Computed values

We ran LDA on the (110) surface of Fe2AlSi in P4/mmm (3.9 Å film) and found that its E_vac − EF is 4.63 eV.